Calculated properties

Al2B7C8N3 (space group Amm2) by r2SCAN => mean atomic volume 10.8 Å^3/atom